Calculations on [In(H₂PO₄)₂(H₂O)₄]⁺(aq) (octahedral, singlet, ligand bound by 2 phosphoryl O, protonated at phosphoryl O ×4; ligand, in any protonation state: phosphate) with ωB97M-V/SMD//B3LYP-D4 with no outer waters yield a lowest Wiberg bond order from In to the ligand's phosphoryl O of 0.41, a highest Wiberg bond order from In to the ligand's phosphoryl O of 0.42, a minimum In–water Wiberg bond order of 0.29 and a WBI_max(In–OH₂) of 0.32.